Simulation summary

Au10CrMo [C2/m] | DFT-LDA (remark: doubtful: it includes the strain energy of another functional's geometry) | ΔE_mix vs. C2/m CrAu5 and C2/m MoAu5: 9.247 meV per atom